First-principles data

Within DFT-PBEsol, Y12Cu5Sb (yttrium copper antimonide) (Immm) is found to have a net magnetization of 0.00 μB/atom.